Simulation summary

1. amorphous indium gallium oxide with an atomic In:Ga ratio of 1:5, O atom (bonded to 3 Ga; 3.08 Å from the defect) at an O vacancy (charge 0; the missing O was bonded to 3 Ga; nearest metals Ga at 1.4 Å, Ga at 1.7 Å, Ga at 2.1 Å, Ga at 3.1 Å and Ga at 3.6 Å): LAK on r2SCAN geometries (remark: such values missed their lab check; a learned potential made the glass) oxygen-17 quadrupolar coupling C_Q 5.36 MHz
2. a-In–Ga–Zn–O with cation ratio In:Ga:Zn = 1:1:4, O atom (bonded to 4 Zn; 2.98 Å from the defect) at an O vacancy with one H 3.8 Å away (charge -1; as H on metal; the missing O was bonded to 1 In, 1 Ga and 2 Zn; the metals nearest to the vacant site are Zn at 1.6 Å, In at 1.6 Å, Zn at 2.1 Å, Zn at 2.4 Å and Ga at 2.9 Å): HSE06 on r2SCAN geometries (remark: such values missed their lab check; a learned potential made the glass; it may ionize in a larger cell; metals trap two of the electrons, and in HSE06 such forms are almost never as stable as charge +1) oxygen-17 quadrupolar coupling C_Q -2.53 MHz
3. amorphous indium zinc oxide with an atomic In:Zn ratio of 1:3, O atom (bonded to 2 In and 2 Zn; 2.19 Å from the defect) at an O vacancy (charge +2; the missing O was bonded to 1 In and 2 Zn; nearest metals Zn at 2.2 Å, In at 2.2 Å, Zn at 2.2 Å, Zn at 2.5 Å and Zn at 2.8 Å): HSE06 on r2SCAN geometries (remark: such values missed their lab check; a learned potential made the glass) oxygen-17 quadrupolar coupling C_Q 2.31 MHz
4. a-In–Ga–Zn–O with cation ratio In:Ga:Zn = 3:1:1, O atom (bonded to 3 In and 1 Ga; 3.02 Å from the defect) at interstitial H (charge -1; as a hydroxyl; nearest metals Ga at 2.5 Å, In at 2.6 Å, In at 2.6 Å, Ga at 2.6 Å and In at 3.1 Å): LAK on r2SCAN geometries (remark: such values missed their lab check; a learned potential made the glass; metals trap two of the electrons, and in HSE06 such forms are almost never as stable as charge +1; the sign means little, as η is near 1) oxygen-17 quadrupolar coupling C_Q -3.41 MHz
5. a-In–Ga–Zn–O with cation ratio In:Ga:Zn = 1:4:1, O atom (bonded to 1 In, 1 Ga and 1 Zn; 2.67 Å from the defect) at interstitial H (charge +1; as a hydroxyl; nearest metals Ga at 2.4 Å, Ga at 2.4 Å, Zn at 2.4 Å, Ga at 2.8 Å and Zn at 3.1 Å): LAK on r2SCAN geometries (remark: such values missed their lab check; a learned potential made the glass) oxygen-17 quadrupolar coupling C_Q 4.72 MHz
6. amorphous indium zinc oxide with an atomic In:Zn ratio of 5:1, O atom (bonded to 4 In; 3.35 Å from the defect) at interstitial H (charge -1; as H on metal; nearest metals In at 1.9 Å, In at 1.9 Å, In at 3.2 Å, In at 3.2 Å and In at 3.5 Å): r²SCAN (remark: such values missed their lab check; a learned potential made the glass; usually not the lowest form at this charge; includes a lasting rearrangement of the glass) oxygen-17 quadrupolar coupling C_Q 4.15 MHz, EFG asymmetry parameter η 0.80
7. amorphous indium zinc oxide with an atomic In:Zn ratio of 1:1, O atom (bonded to 1 In and 3 Zn; 3.13 Å from the defect) at an O vacancy with one H 2.3 Å away (charge -1; as H on metal; the missing O was bonded to 1 In and 3 Zn; the metals nearest to the vacant site are In at 1.9 Å, Zn at 2.0 Å, Zn at 2.2 Å, Zn at 2.2 Å and In at 3.0 Å): HSE06 on r2SCAN geometries (remark: such values missed their lab check; a learned potential made the glass; it may ionize in a larger cell; metals trap two of the electrons, and in HSE06 such forms are almost never as stable as charge +1) oxygen-17 quadrupolar coupling C_Q -1.75 MHz
8. amorphous indium gallium oxide with an atomic In:Ga ratio of 1:2, O atom (bonded to 3 In; 2.93 Å from the defect) at interstitial H (charge +1; as a hydroxyl; nearest metals Ga at 2.3 Å, In at 2.4 Å, In at 2.6 Å, Ga at 2.7 Å and In at 2.9 Å): r²SCAN (remark: such values missed their lab check; a learned potential made the glass) oxygen-17 quadrupolar coupling C_Q 3.07 MHz, EFG asymmetry parameter η 0.76
9. amorphous In-Ga-Zn oxide (In:Ga:Zn = 1:2:1), O atom (bonded to 2 Ga and 1 Zn; to 2 Ga and 2 Zn without the defect; 2.82 Å from the defect) at an O vacancy holding one H (charge -1; as H on metal; the missing O was bonded to 1 In, 1 Ga and 1 Zn; nearest metals Ga at 1.6 Å, Zn at 1.7 Å, In at 2.5 Å, Zn at 3.2 Å and Ga at 3.2 Å): HSE06 on r2SCAN geometries (remark: such values missed their lab check; a learned potential made the glass; metals trap two of the electrons, and in HSE06 such forms are almost never as stable as charge +1) oxygen-17 quadrupolar coupling C_Q 4.76 MHz
10. amorphous In-Zn oxide (In:Zn = 1:2), O atom (bonded to 2 In and 2 Zn; 3.33 Å from the defect) at an O vacancy holding one H (charge -1; as H on metal; the missing O was bonded to 5 Zn; nearest metals Zn at 1.8 Å, Zn at 1.9 Å, Zn at 2.1 Å, Zn at 2.2 Å and Zn at 2.3 Å): r²SCAN (remark: such values missed their lab check; a learned potential made the glass; it may ionize in a larger cell; metals trap two of the electrons, and in HSE06 such forms are almost never as stable as charge +1) oxygen-17 quadrupolar coupling C_Q 1.00 MHz, EFG asymmetry parameter η 0.60
11. amorphous indium gallium oxide with an atomic In:Ga ratio of 3:1, O atom (bonded to 1 In and 2 Ga; 3.66 Å from the defect) at an O vacancy (charge 0; the missing O was bonded to 4 In; nearest metals In at 1.8 Å, In at 2.0 Å, In at 2.4 Å, In at 2.6 Å and In at 3.3 Å): HSE06 on r2SCAN geometries (remark: such values missed their lab check; a learned potential made the glass; it may ionize in a larger cell) oxygen-17 quadrupolar coupling C_Q 3.08 MHz
12. amorphous gallium zinc oxide with an atomic Ga:Zn ratio of 5:1, O atom (bonded to 3 Ga; 3.21 Å from the defect) at an O vacancy with one H 4.0 Å away (charge +1; as H on metal; the missing O was bonded to 3 Ga; the metals nearest to the vacant site are Ga at 1.7 Å, Ga at 2.1 Å, Ga at 2.4 Å, Ga at 3.0 Å and Ga at 3.4 Å): r²SCAN (remark: such values missed their lab check; a learned potential made the glass; includes a lasting rearrangement of the glass) oxygen-17 quadrupolar coupling C_Q 4.38 MHz, EFG asymmetry parameter η 0.59
13. amorphous In-Ga-Zn oxide (In:Ga:Zn = 10:1:1), O atom (bonded to 3 In and 1 Zn; 3.42 Å from the defect) at an O vacancy (charge 0; the missing O was bonded to 3 In; nearest metals In at 2.1 Å, In at 2.2 Å, In at 2.8 Å, In at 3.6 Å and In at 3.6 Å): r²SCAN (remark: such values missed their lab check; a learned potential made the glass; it may ionize in a larger cell; includes a lasting rearrangement of the glass) oxygen-17 quadrupolar coupling C_Q 2.85 MHz, EFG asymmetry parameter η 0.58
14. amorphous Ga2O3, O atom (bonded to 3 Ga; 3.00 Å from the defect) at an O vacancy (charge 0; the missing O was bonded to 3 Ga; nearest metals Ga at 1.6 Å, Ga at 1.7 Å, Ga at 1.8 Å, Ga at 3.2 Å and Ga at 3.4 Å): LAK on r2SCAN geometries (remark: such values missed their lab check; a learned potential made the glass) oxygen-17 quadrupolar coupling C_Q 5.92 MHz
15. amorphous indium gallium oxide with an atomic In:Ga ratio of 2:1, O atom (bonded to 1 In and 2 Ga at 1.83 to 2.17 Å), sample 8, generated by quenching, no defect introduced: LAK on r2SCAN geometries (remark: such values missed their lab check; a learned potential made the glass) oxygen-17 quadrupolar coupling C_Q 5.92 MHz
16. a-In–Ga–Zn–O with cation ratio In:Ga:Zn = 1:3:6, O atom (bonded to 2 Ga and 1 Zn; 2.99 Å from the defect) at an O vacancy (charge +2; the missing O was bonded to 1 Ga and 2 Zn; nearest metals Zn at 2.3 Å, Zn at 2.4 Å, Zn at 2.9 Å, Ga at 3.0 Å and Ga at 3.1 Å): r²SCAN (remark: such values missed their lab check; a learned potential made the glass; includes a lasting rearrangement of the glass) oxygen-17 quadrupolar coupling C_Q 4.68 MHz, EFG asymmetry parameter η 0.07
17. glassy InGaZnO4, O atom (bonded to 1 In, 1 Ga and 1 Zn; to 2 Ga and 1 Zn without the defect; 2.79 Å from the defect) at interstitial H (charge +1; as a hydroxyl; nearest metals Ga at 2.3 Å, In at 2.5 Å, Zn at 2.5 Å, In at 2.8 Å and In at 3.4 Å): r²SCAN (remark: such values missed their lab check; a learned potential made the glass; includes a lasting rearrangement of the glass; the sign means little, as η is near 1) oxygen-17 quadrupolar coupling C_Q 4.54 MHz, EFG asymmetry parameter η 0.96
18. a-In–Ga–Zn–O with cation ratio In:Ga:Zn = 3:2:1, O atom (bonded to 1 In and 2 Ga at 1.78 to 2.09 Å), sample 8, generated by quenching, no defect introduced: LAK on r2SCAN geometries (remark: such values missed their lab check; a learned potential made the glass) oxygen-17 quadrupolar coupling C_Q 4.59 MHz
19. a-In–Ga–Zn–O with cation ratio In:Ga:Zn = 4:2:3, O atom (bonded to 3 In and 1 Zn; 2.56 Å from the defect) at an O vacancy (charge 0; the missing O was bonded to 1 In, 1 Ga and 2 Zn; nearest metals Ga at 1.5 Å, Zn at 1.7 Å, Zn at 2.1 Å, In at 2.4 Å and Zn at 3.4 Å): HSE06 on r2SCAN geometries (remark: such values missed their lab check; a learned potential made the glass) oxygen-17 quadrupolar coupling C_Q 3.06 MHz
20. amorphous gallium zinc oxide with an atomic Ga:Zn ratio of 2:1, O atom (bonded to 3 Ga; 3.29 Å from the defect) at an O vacancy holding two H (charge +2; as one H on metal and a hydroxyl; the missing O was bonded to 2 Ga and 2 Zn; nearest metals Ga at 1.9 Å, Zn at 1.9 Å, Ga at 2.4 Å, Zn at 2.5 Å and Zn at 3.3 Å): r²SCAN (remark: such values missed their lab check; a learned potential made the glass) oxygen-17 quadrupolar coupling C_Q 7.33 MHz, EFG asymmetry parameter η 0.39
21. amorphous indium zinc oxide with an atomic In:Zn ratio of 2:1, O atom (bonded to 1 In and 2 Zn; to 3 In and 1 Zn without the defect; 3.70 Å from the defect) at an O vacancy (charge +2; the missing O was bonded to 1 In and 3 Zn; nearest metals Zn at 1.9 Å, Zn at 2.3 Å, Zn at 2.4 Å, In at 2.5 Å and In at 3.3 Å): HSE06 on r2SCAN geometries (remark: such values missed their lab check; a learned potential made the glass) oxygen-17 quadrupolar coupling C_Q 4.97 MHz
22. a-In–Ga–Zn–O with cation ratio In:Ga:Zn = 2:1:3, O atom (bonded to 1 In and 3 Zn; 3.72 Å from the defect) at interstitial H (charge +1; as a hydroxyl; nearest metals Zn at 2.4 Å, In at 2.5 Å, Zn at 2.7 Å, In at 2.7 Å and Ga at 3.0 Å): HSE06 on r2SCAN geometries (remark: such values missed their lab check; a learned potential made the glass; includes a lasting rearrangement of the glass) oxygen-17 quadrupolar coupling C_Q 3.34 MHz
23. amorphous gallium zinc oxide with an atomic Ga:Zn ratio of 1:2, O atom (bonded to 1 Ga and 2 Zn; 3.78 Å from the defect) at interstitial H (charge -1; as a hydroxyl; nearest metals Zn at 2.5 Å, Ga at 2.5 Å, Zn at 2.6 Å, Zn at 2.7 Å and Zn at 3.0 Å): HSE06 on r2SCAN geometries (remark: such values missed their lab check; a learned potential made the glass; metals trap two of the electrons, and in HSE06 such forms are almost never as stable as charge +1; includes a lasting rearrangement of the glass) oxygen-17 quadrupolar coupling C_Q 4.02 MHz
24. a-In–Ga–Zn–O with cation ratio In:Ga:Zn = 4:1:1, O atom (bonded to 4 In; 2.76 Å from the defect) at an O vacancy (charge +2; the missing O was bonded to 3 In; nearest metals In at 2.3 Å, In at 2.5 Å, In at 2.8 Å, In at 3.0 Å and In at 3.1 Å): HSE06 on r2SCAN geometries (remark: such values missed their lab check; a learned potential made the glass) oxygen-17 quadrupolar coupling C_Q 3.17 MHz
25. amorphous gallium zinc oxide with an atomic Ga:Zn ratio of 1:5, O atom (bonded to 4 Zn; 3.84 Å from the defect) at interstitial H (charge +1; as a hydroxyl; nearest metals Zn at 2.3 Å, Zn at 2.5 Å, Zn at 2.5 Å, Zn at 2.6 Å and Zn at 2.7 Å): HSE06 on r2SCAN geometries (remark: such values missed their lab check; a learned potential made the glass) oxygen-17 quadrupolar coupling C_Q -1.96 MHz
26. amorphous In2O3, O atom (bonded to 4 In; to 3 In without the defect; 2.19 Å from the defect) at interstitial H (charge -1; as a hydroxyl; nearest metals In at 2.4 Å, In at 2.6 Å, In at 2.6 Å, In at 2.9 Å and In at 2.9 Å): LAK on r2SCAN geometries (remark: such values missed their lab check; a learned potential made the glass; it may ionize in a larger cell; metals trap two of the electrons, and in HSE06 such forms are almost never as stable as charge +1; includes a lasting rearrangement of the glass) oxygen-17 quadrupolar coupling C_Q -3.08 MHz
27. a-In–Ga–Zn–O with cation ratio In:Ga:Zn = 3:1:2, O atom (bonded to 2 In, 1 Ga and 1 Zn; 3.99 Å from the defect) at interstitial H (charge +1; as a hydroxyl; nearest metals Zn at 2.4 Å, In at 2.5 Å, Zn at 2.7 Å, In at 2.8 Å and Ga at 2.8 Å): LAK on r2SCAN geometries (remark: such values missed their lab check; a learned potential made the glass; the sign means little, as η is near 1) oxygen-17 quadrupolar coupling C_Q 2.13 MHz